Simulation summary

HSE06 ΔSCF on r²SCAN+rVV10 geometries predicts that a surface Si atom (bonded to H and 3 Si; 1.5 Å below the adsorbate-free surface's top heavy atom) beside reacted SiHMe3 (split into C3H9FSi (with F from the slab, with no bond to the surface) and H (on Si)) on F/Si(100)-(2×1) (1 ML, one F per dimer atom) (surface coverage 0.85 nm⁻²) (remark: its lab check passed, but had no case like this; other products may be lower) has a BE(Si 2p3/2) relative to E<sub>vac</sub> of the surface prior to adsorption (single-line experimental calibration) of 105.87 eV and a Si 2p3/2 binding energy shift relative to the substrate peak of 0.15 eV.